HSE06 hybrid DFT predicts that CuMg2(PO4)2 (P-1) has a computed E_g^dir of 4.39 eV. HSE06 hybrid DFT predicts that C14H15N5O (P-1) has a computed E_g^dir of 2.20 eV and a computed band gap with SOC of 2.17 eV. HSE06 hybrid DFT predicts that CsScPuBr6 (C2) has a computed E_g^dir of 0.90 eV. HSE06 hybrid DFT predicts that NaHF2 (Pnnm) has a computed E_g^dir of 9.49 eV and a computed band gap with SOC of 9.49 eV. HSE06 hybrid DFT gives C12H8CdN4O2 (P21/c) a computed E_g^dir of 2.98 eV and a computed band gap with SOC of 2.97 eV. HSE06 hybrid DFT predicts that C18H20CuN6O10 (P-1) has a computed E_g^dir of 3.62 eV. HSE06 hybrid DFT predicts that CaAu2F8 (P4/mcc) has a computed E_g^dir of 4.30 eV, a computed band gap with SOC of 4.24 eV and a computed lowest direct bandgap including spin-orbit interaction of 4.24 eV. HSE06 hybrid DFT gives RaZnAm2S5 (I4/mcm) a computed E_g^dir of 1.30 eV. HSE06 hybrid DFT gives CeMgTeO6 (P-31c) a computed E_g^dir of 3.41 eV, a computed band gap with SOC of 3.26 eV and a computed lowest direct bandgap including spin-orbit interaction of 3.31 eV. HSE06 hybrid DFT predicts that (H5O2)2(SO4) (P-421c) has a computed E_g^dir of 7.55 eV and a computed band gap with SOC of 7.52 eV. r2SCAN+U gives TlPu2I6 (P-31m) a computed E_g^dir of 0.20 eV and a computed band gap with SOC of 0.19 eV. HSE06 hybrid DFT gives Ag3MnF6 (P21/c) a computed E_g^dir of 2.77 eV.